DFT results

compound	theory	remark	standard deviation over sites beside voids of the transition level (0/-2) [eV]	standard deviation over sites beside voids of the transition level (0/-1) [eV]	standard deviation over sites beside voids of the transition level (-1/-2) [eV]
an interstitial O2 molecule in amorphous Ga-Zn oxide (Ga:Zn = 1:2)	DD-PBE0	a learned potential made the glass; not checked against measurements, and a related check on crystals missed	0.12	0.23	0.11